Mg3As2Cl12 (space group P3), share: 34
functional: PBE0 with 34% exact exchange
PBE0 bandgap (34% HF exchange): 6.54 eV

URh3B2 (space group P6/mmm)
functional: PBE
E_form: -0.53 eV/atom

orthorhombic HBSO5 (space group I212121)
functional: PBE
calculated bandgap: 5.91 eV

tetragonal Na2PbSiO5 (space group P4/nmm), metal: Na, role: anode
functional: r2SCAN
mean Na half-cell voltage on discharge to 0.05 V: 0.95 V
gravimetric Na capacity (0.05 V lower cut-off): 575 mAh/g
ΔV/V_0 after Na uptake to a lower cutoff of 0.05 V: 155 %